Calculated properties

According to HSE06, substitutional Sr on the Al site in aluminum nitride (in its lowest form at each charge) (remark: not checked against measurements) has a change in formation energy at a hydrostatic volume change of -1.5% (charge +1, Fermi level at the valence band top) of 325 meV, a change in formation energy at a hydrostatic volume change of +1.5% (charge +1, Fermi level at the valence band top) of -319 meV, a change in formation energy at -2% biaxial strain in the (001) plane (charge +1, Fermi level at the valence band top) of 454 meV, a change in formation energy at +2% biaxial strain in the (001) plane (charge +1, Fermi level at the valence band top) of -490 meV, a change in formation energy at -1% strain under uniaxial stress along [100] in the most favourable orientation (charge +1, Fermi level at the valence band top) of 72 meV and a change in formation energy at +1% strain under uniaxial stress along [100] in the most favourable orientation (charge +1, Fermi level at the valence band top) of -90 meV. At the HSE06 level, substitutional B on the Ga site in gallium(III) nitride (in its lowest form at each charge) (remark: a charge isn't stable at this strain; not checked against measurements) shows a change in formation energy at a hydrostatic volume change of -1.5% (charge +1, Fermi level at the valence band top) of -126 meV, a change in formation energy at -2% biaxial strain in the (001) plane (charge +1, Fermi level at the valence band top) of -430 meV, a change in formation energy at +2% biaxial strain in the (001) plane (charge +1, Fermi level at the valence band top) of 549 meV and a change in formation energy at -1% strain under uniaxial stress along [100] (charge +1, Fermi level at the valence band top) of -35 meV. According to HSE06, a B–H defect pair (B_Ga–Hᵢ) in gallium(III) arsenide (in its lowest form at each charge) has a change in formation energy at a hydrostatic volume change of -1.5% (charge 0) of -49 meV, a change in formation energy at a hydrostatic volume change of +1.5% (charge 0) of 45 meV, a change in formation energy at -2% biaxial strain in the (001) plane in the most favourable orientation (charge 0) of -86 meV, a change in formation energy at +2% biaxial strain in the (001) plane in the most favourable orientation (charge 0) of 60 meV, a change in formation energy at -1% strain under uniaxial stress along [110] in the most favourable orientation (charge 0) of -59 meV and a change in formation energy at +1% strain under uniaxial stress along [110] in the most favourable orientation (charge 0) of -25 meV. At the HSE06 level, substitutional Li on the Zr site in monoclinic zirconium oxide (in its lowest form at each charge) (remark: not checked against measurements) shows a change in formation energy at a hydrostatic volume change of -1.5% (charge -1, Fermi level at the valence band top) of 28 meV, a change in formation energy at a hydrostatic volume change of +1.5% (charge -1, Fermi level at the valence band top) of 10 meV, a change in formation energy at -2% biaxial strain in the (001) plane (charge -1, Fermi level at the valence band top) of 22 meV, a change in formation energy at -1% strain under uniaxial stress along [100] (charge -1, Fermi level at the valence band top) of 80 meV and a change in formation energy at +1% strain under uniaxial stress along [100] (charge -1, Fermi level at the valence band top) of -76 meV. According to PBEsol, O on N's site in rock-salt ZrN [Fm-3m] (remark: not checked against measurements) has a change in formation energy at a hydrostatic volume change of -1.5% of 2 meV, a change in formation energy at a hydrostatic volume change of +1.5% of -5 meV, a change in formation energy at -2% biaxial strain in the (001) plane of -5 meV, a change in formation energy at +2% biaxial strain in the (001) plane of -16 meV, a change in formation energy at -1% strain under uniaxial stress along [100] of 1 meV and a change in formation energy at +1% strain under uniaxial stress along [100] of -3 meV. According to HSE06, a Cl–N defect pair (Cl_O–N_O) in beta-gallia (in its lowest form at each charge) (remark: not checked against measurements) has a change in formation energy at a hydrostatic volume change of -1.5% (charge 0) of 214 meV, a change in formation energy at a hydrostatic volume change of +1.5% (charge 0) of -207 meV, a change in formation energy at -2% biaxial strain in the (001) plane (charge 0) of 345 meV, a change in formation energy at +2% biaxial strain in the (001) plane (charge 0) of -294 meV, a change in formation energy at -1% strain under uniaxial stress along [100] (charge 0) of 40 meV and a change in formation energy at +1% strain under uniaxial stress along [100] (charge 0) of -40 meV. At the HSE06 level, F on O's site in alpha-quartz SiO2 [P3221] (in its lowest form at each charge) (remark: not checked against measurements) shows a change in formation energy at a hydrostatic volume change of -1.5% (charge +1, Fermi level at the valence band top) of -9 meV, a change in formation energy at a hydrostatic volume change of +1.5% (charge +1, Fermi level at the valence band top) of 12 meV, a change in formation energy at -2% biaxial strain in the (001) plane (charge +1, Fermi level at the valence band top) of -36 meV, a change in formation energy at +2% biaxial strain in the (001) plane (charge +1, Fermi level at the valence band top) of 52 meV, a change in formation energy at -1% strain under uniaxial stress along [100] in the most favourable orientation (charge +1, Fermi level at the valence band top) of -15 meV and a change in formation energy at +1% strain under uniaxial stress along [100] in the most favourable orientation (charge +1, Fermi level at the valence band top) of 17 meV. According to HSE06, Ag in an interstitial position in monoclinic hafnium dioxide [P2₁/c] (in its lowest form at each charge) (remark: not checked against measurements) has a change in formation energy at a hydrostatic volume change of -1.5% (charge +3, Fermi level at the valence band top) of 224 meV, a change in formation energy at a hydrostatic volume change of +1.5% (charge +3, Fermi level at the valence band top) of -270 meV, a change in formation energy at -2% biaxial strain in the (001) plane (charge +3, Fermi level at the valence band top) of 345 meV, a change in formation energy at +2% biaxial strain in the (001) plane (charge +3, Fermi level at the valence band top) of -456 meV, a change in formation energy at -1% strain under uniaxial stress along [100] (charge +3, Fermi level at the valence band top) of 41 meV and a change in formation energy at +1% strain under uniaxial stress along [100] (charge +3, Fermi level at the valence band top) of -50 meV. According to HSE06, a Cu substitutional in silicon (in its lowest form at each charge) (remark: the spin is unsure) has a change in formation energy at a hydrostatic volume change of -1.5% (charge -1, Fermi level at the valence band top) of -39 meV, a change in formation energy at a hydrostatic volume change of +1.5% (charge -1, Fermi level at the valence band top) of 33 meV, a change in formation energy at -2% biaxial strain in the (001) plane in the most favourable orientation (charge -1, Fermi level at the valence band top) of -344 meV, a change in formation energy at +2% biaxial strain in the (001) plane in the most favourable orientation (charge -1, Fermi level at the valence band top) of -408 meV, a change in formation energy at -1% strain under uniaxial stress along [110] in the most favourable orientation (charge -1, Fermi level at the valence band top) of -150 meV and a change in formation energy at +1% strain under uniaxial stress along [110] in the most favourable orientation (charge -1, Fermi level at the valence band top) of -96 meV. According to HSE06, Ru on Si's site in 3C-SiC [F-43m] (in its lowest form at each charge) (remark: not checked against measurements) has a change in formation energy at a hydrostatic volume change of -1.5% (charge +1, Fermi level at the valence band top) of 96 meV, a change in formation energy at a hydrostatic volume change of +1.5% (charge +1, Fermi level at the valence band top) of -91 meV, a change in formation energy at -2% biaxial strain in the (001) plane in the most favourable orientation (charge +1, Fermi level at the valence band top) of 200 meV, a change in formation energy at +2% biaxial strain in the (001) plane in the most favourable orientation (charge +1, Fermi level at the valence band top) of -42 meV, a change in formation energy at -1% strain under uniaxial stress along [110] in the most favourable orientation (charge +1, Fermi level at the valence band top) of 100 meV and a change in formation energy at +1% strain under uniaxial stress along [110] in the most favourable orientation (charge +1, Fermi level at the valence band top) of -11 meV. At the HSE06 level, substitutional P on the Si site in beta-silicon nitride (in its lowest form at each charge) (remark: not checked against measurements) shows a change in formation energy at a hydrostatic volume change of -1.5% (charge -1, Fermi level at the valence band top) of 42 meV, a change in formation energy at a hydrostatic volume change of +1.5% (charge -1, Fermi level at the valence band top) of -54 meV, a change in formation energy at -2% biaxial strain in the (001) plane (charge -1, Fermi level at the valence band top) of 266 meV, a change in formation energy at +2% biaxial strain in the (001) plane (charge -1, Fermi level at the valence band top) of -376 meV, a change in formation energy at -1% strain under uniaxial stress along [100] in the most favourable orientation (charge -1, Fermi level at the valence band top) of -6 meV and a change in formation energy at +1% strain under uniaxial stress along [100] in the most favourable orientation (charge -1, Fermi level at the valence band top) of -69 meV. According to HSE06, a W–H defect pair (W_Hf–Hᵢ) in HZO [Pc] (an ordered alloy, in its lowest form at each charge) (remark: the supercell may bias an open shell's anisotropy; not checked against measurements) has a change in formation energy at a hydrostatic volume change of -1.5% (charge 0) of -41 meV, a change in formation energy at a hydrostatic volume change of +1.5% (charge 0) of 44 meV, a change in formation energy at -2% biaxial strain in the (001) plane (charge 0) of -15 meV, a change in formation energy at +2% biaxial strain in the (001) plane (charge 0) of 14 meV, a change in formation energy at -1% strain under uniaxial stress along [100] (charge 0) of -18 meV and a change in formation energy at +1% strain under uniaxial stress along [100] (charge 0) of 15 meV. At the HSE06 level, a Cl–H defect pair (Cl_O–Hᵢ) in alpha-aluminium oxide (in its lowest form at each charge) (remark: not checked against measurements) shows a change in formation energy at a hydrostatic volume change of -1.5% (charge 0) of 396 meV, a change in formation energy at a hydrostatic volume change of +1.5% (charge 0) of -391 meV, a change in formation energy at -2% biaxial strain in the (001) plane (charge 0) of 1034 meV, a change in formation energy at +2% biaxial strain in the (001) plane (charge 0) of -1000 meV, a change in formation energy at -1% strain under uniaxial stress along [100] in the most favourable orientation (charge 0) of 158 meV and a change in formation energy at +1% strain under uniaxial stress along [100] in the most favourable orientation (charge 0) of -195 meV. At the HSE06 level, an Au substitutional in carbon [Fd3̄m] (in its lowest form at each charge) (remark: the spin is unsure) shows a change in formation energy at a hydrostatic volume change of -1.5% (charge +1, Fermi level at the valence band top) of 658 meV, a change in formation energy at a hydrostatic volume change of +1.5% (charge +1, Fermi level at the valence band top) of -640 meV, a change in formation energy at -2% biaxial strain in the (001) plane in the most favourable orientation (charge +1, Fermi level at the valence band top) of 1620 meV, a change in formation energy at +2% biaxial strain in the (001) plane in the most favourable orientation (charge +1, Fermi level at the valence band top) of -1394 meV, a change in formation energy at -1% strain under uniaxial stress along [110] in the most favourable orientation (charge +1, Fermi level at the valence band top) of 362 meV and a change in formation energy at +1% strain under uniaxial stress along [110] in the most favourable orientation (charge +1, Fermi level at the valence band top) of -361 meV. According to PBEsol, Ir on Cu's site in Cu [Fm-3m] (remark: this method missed its lab check) has a change in formation energy at a hydrostatic volume change of -1.5% of 61 meV, a change in formation energy at a hydrostatic volume change of +1.5% of -55 meV, a change in formation energy at -2% biaxial strain in the (111) plane of 115 meV, a change in formation energy at +2% biaxial strain in the (111) plane of -81 meV, a change in formation energy at -1% strain under uniaxial stress along [100] of 6 meV and a change in formation energy at +1% strain under uniaxial stress along [100] of -7 meV. At the HSE06 level, substitutional Br on the O site in bixbyite indium sesquioxide (in its lowest form at each charge) (remark: not checked against measurements) shows a change in formation energy at a hydrostatic volume change of -1.5% (charge +1, Fermi level at the valence band top) of 263 meV, a change in formation energy at a hydrostatic volume change of +1.5% (charge +1, Fermi level at the valence band top) of -257 meV, a change in formation energy at -2% biaxial strain in the (001) plane in the most favourable orientation (charge +1, Fermi level at the valence band top) of 302 meV, a change in formation energy at +2% biaxial strain in the (001) plane in the most favourable orientation (charge +1, Fermi level at the valence band top) of -389 meV, a change in formation energy at -1% strain under uniaxial stress along [110] in the most favourable orientation (charge +1, Fermi level at the valence band top) of 1 meV and a change in formation energy at +1% strain under uniaxial stress along [110] in the most favourable orientation (charge +1, Fermi level at the valence band top) of -131 meV. According to HSE06, substitutional Fe on the La site in A-type lanthanum(III) oxide (in its lowest form at each charge) (remark: the supercell may bias an open shell's anisotropy; not checked against measurements) has a change in formation energy at a hydrostatic volume change of -1.5% (charge 0) of -32 meV, a change in formation energy at a hydrostatic volume change of +1.5% (charge 0) of 13 meV, a change in formation energy at -2% biaxial strain in the (001) plane (charge 0) of -380 meV, a change in formation energy at +2% biaxial strain in the (001) plane (charge 0) of 250 meV, a change in formation energy at -1% strain under uniaxial stress along [100] in the most favourable orientation (charge 0) of -32 meV and a change in formation energy at +1% strain under uniaxial stress along [100] in the most favourable orientation (charge 0) of 22 meV. At the PBEsol level, Li on Ni's site in MnP-type NiSi [Pnma] (remark: not checked against measurements) shows a change in formation energy at a hydrostatic volume change of -1.5% of 38 meV, a change in formation energy at a hydrostatic volume change of +1.5% of -44 meV, a change in formation energy at -2% biaxial strain in the (001) plane of 47 meV, a change in formation energy at +2% biaxial strain in the (001) plane of -91 meV, a change in formation energy at -1% strain under uniaxial stress along [100] of 9 meV and a change in formation energy at +1% strain under uniaxial stress along [100] of -13 meV. According to HSE06, substitutional S on the O site in magnesia (in its lowest form at each charge) (remark: not checked against measurements) has a change in formation energy at a hydrostatic volume change of -1.5% (charge +2, Fermi level at the valence band top) of 331 meV, a change in formation energy at a hydrostatic volume change of +1.5% (charge +2, Fermi level at the valence band top) of -324 meV, a change in formation energy at -2% biaxial strain in the (001) plane in the most favourable orientation (charge +2, Fermi level at the valence band top) of 703 meV, a change in formation energy at +2% biaxial strain in the (001) plane in the most favourable orientation (charge +2, Fermi level at the valence band top) of -540 meV, a change in formation energy at -1% strain under uniaxial stress along [110] in the most favourable orientation (charge +2, Fermi level at the valence band top) of 106 meV and a change in formation energy at +1% strain under uniaxial stress along [110] in the most favourable orientation (charge +2, Fermi level at the valence band top) of -163 meV. At the HSE06 level, a Li–F defect pair (Li_Zn–Fᵢ) in IGZO [P2/m] (with its cations ordered, in its lowest form at each charge) (remark: the pair may not be bound; not checked against measurements) shows a change in formation energy at a hydrostatic volume change of -1.5% (charge -2, Fermi level at the valence band top) of 77 meV, a change in formation energy at a hydrostatic volume change of +1.5% (charge -2, Fermi level at the valence band top) of -100 meV, a change in formation energy at -2% biaxial strain in the (001) plane (charge -2, Fermi level at the valence band top) of 461 meV, a change in formation energy at +2% biaxial strain in the (001) plane (charge -2, Fermi level at the valence band top) of -548 meV, a change in formation energy at -1% strain under uniaxial stress along [100] (charge -2, Fermi level at the valence band top) of 59 meV and a change in formation energy at +1% strain under uniaxial stress along [100] (charge -2, Fermi level at the valence band top) of -61 meV. According to HSE06, substitutional Mn on the Y site in cubic yttrium(III) oxide [Ia3̄] (in its lowest form at each charge) (remark: the supercell may bias an open shell's anisotropy; not checked against measurements) has a change in formation energy at a hydrostatic volume change of -1.5% (charge -1, Fermi level at the valence band top) of -39 meV, a change in formation energy at a hydrostatic volume change of +1.5% (charge -1, Fermi level at the valence band top) of 33 meV, a change in formation energy at -2% biaxial strain in the (001) plane in the most favourable orientation (charge -1, Fermi level at the valence band top) of -103 meV, a change in formation energy at +2% biaxial strain in the (001) plane in the most favourable orientation (charge -1, Fermi level at the valence band top) of -31 meV, a change in formation energy at -1% strain under uniaxial stress along [110] in the most favourable orientation (charge -1, Fermi level at the valence band top) of -31 meV and a change in formation energy at +1% strain under uniaxial stress along [110] in the most favourable orientation (charge -1, Fermi level at the valence band top) of -13 meV. At the HSE06 level, Si on Ga's site next to a vacancy of In in CuAu-I ordered InGaAs2 [P-4m2] (an ordered alloy, in its lowest form at each charge) (remark: not checked against measurements) shows a change in formation energy at a hydrostatic volume change of -1.5% (charge 0) of -176 meV, a change in formation energy at a hydrostatic volume change of +1.5% (charge 0) of 151 meV, a change in formation energy at -2% biaxial strain in the (001) plane (charge 0) of -509 meV, a change in formation energy at -1% strain under uniaxial stress along [100] of the tetragonal cell in the most favourable orientation (charge 0) of -125 meV and a change in formation energy at +1% strain under uniaxial stress along [100] of the tetragonal cell in the most favourable orientation (charge 0) of 79 meV. At the HSE06 level, interstitial H next to interstitial H in alpha-quartz GeO2 [P3121] (in its lowest form at each charge) (remark: the pair may not be bound; not checked against measurements) shows a change in formation energy at a hydrostatic volume change of -1.5% (charge +2, Fermi level at the valence band top) of -10 meV, a change in formation energy at a hydrostatic volume change of +1.5% (charge +2, Fermi level at the valence band top) of 9 meV, a change in formation energy at -2% biaxial strain in the (001) plane (charge +2, Fermi level at the valence band top) of -45 meV, a change in formation energy at +2% biaxial strain in the (001) plane (charge +2, Fermi level at the valence band top) of 68 meV, a change in formation energy at -1% strain under uniaxial stress along [100] in the most favourable orientation (charge +2, Fermi level at the valence band top) of -39 meV and a change in formation energy at +1% strain under uniaxial stress along [100] in the most favourable orientation (charge +2, Fermi level at the valence band top) of 2 meV. At the PBEsol level, substitutional Ga on the Sc site in L12 scandium trialuminide (remark: not checked against measurements) shows a change in formation energy at a hydrostatic volume change of -1.5% of 20 meV, a change in formation energy at a hydrostatic volume change of +1.5% of -21 meV, a change in formation energy at -2% biaxial strain in the (001) plane of 28 meV, a change in formation energy at +2% biaxial strain in the (001) plane of -52 meV, a change in formation energy at -1% strain under uniaxial stress along [100] of 7 meV and a change in formation energy at +1% strain under uniaxial stress along [100] of -10 meV.